Cs2RbAsF6 (space group Fm-3m) | SOGGA | lowest optical phonon at the zone centre (negative if imaginary): -49.27 cm⁻¹ | mean electronic relative permittivity: 2.516 | long-wavelength refractive index (mean over directions): 1.586 | birefringence (extraordinary less ordinary index): 0.000
intermetallic BaIr (space group R-3m), at a pressure of 6 GPa | r2SCAN meta-GGA | volume: 26.2 Å³ per atom
PdSe2F (space group C2221), +3% [100] uniaxial strain, lateral dimensions fixed | r2SCAN meta-GGA | density of states within about 0.2 eV of the Fermi level: 0.477 states/eV per atom | energy relative to the unstrained cell: 3.987 meV/atom | uniaxial stress, positive in tension: 2.206 GPa
PbSi7C2Ge6 (space group Imm2), +1.6% [001] uniaxial strain | GGA-PBEsol | volume: 18.6 Å³ per atom
intermetallic Nb3Cu2 (space group I4/mmm), at a pressure of 4 GPa | PBEsol+SOC | density of states within about 0.2 eV of the Fermi level: 0.620 states/eV per atom
intermetallic TaNbW4Mo2 (space group P-4m2) | GGA-PBEsol | formation energy: -0.10 eV per atom
CdSnF6 (cadmium tin fluoride) (space group P312), in the MgSnF6 lattice | GGA-PBEsol | lowest optical phonon at the zone centre (negative if imaginary): 53.60 cm⁻¹ | mean electronic relative permittivity: 2.558 | long-wavelength refractive index (mean over directions): 1.599 | birefringence (extraordinary less ordinary index): 0.008
CsKSe (cesium potassium selenide) (space group P4/nmm) | r2SCAN meta-GGA | formation energy: -1.30 eV per atom
Cd2Sc3InO8 (cadmium scandium indium oxide) (space group R-3m), (0001) in-plane biaxial strain of -2.4% | GGA-PBEsol | energy relative to the unstrained cell: 12.64 meV/atom | mean in-plane stress, positive in tension: -6.570 GPa
Ta2NiIrPt2Zn2 (space group C222), (001) in-plane biaxial strain of +1.6% | r2SCAN meta-GGA (remark: without LO-TO splitting) | highest zone-center phonon: 225 cm⁻¹
Ba3AlO (barium aluminum oxide) (space group Pm-3m) | r2SCAN meta-GGA | theoretical band gap: 0.00 eV
intermetallic MgAg6Al (space group P4/mmm) | HSE06 hybrid DFT | theoretical band gap: 0.00 eV
AlZrIn6 (space group P4/mmm), on the lattice of MgZrIn6 | r2SCAN meta-GGA | mean distance to the nearest neighbour: 3.163 Å | mean distance from the Al site to its 12 nearest neighbours: 3.180 Å
Ag2CO3 (space group P21/m), +1.5% biaxial strain in the (010) plane | r2SCAN meta-GGA | longest distance from O to its first shell of neighbours: 1.299 Å | strain normal to the (010) plane: -1.241 %
B5N2SbPAs (space group Cm) | HSE06 hybrid DFT | density of states within about 0.4 eV of the Fermi level: 0.037 states/eV per atom
Be2Si2P3As (space group C2) | N12 | hole mass (harmonic mean over directions): 0.287 m_e | shear modulus (Hill average): 75.23 GPa | Young's modulus (Hill average): 182.2 GPa | Poisson's ratio (Hill average): 0.211 | longitudinal speed of sound in a polycrystal: 8.211 km/s